DFT results

Compound; Symmetry; Case; Functional; net magnetic moment μ [μB/atom]
EuZnSiSe4; Ama2; -0.5% biaxial strain in the (010) plane; LDA; 1.0
NiMn3Te4; No. 12; -; LDA; 0.4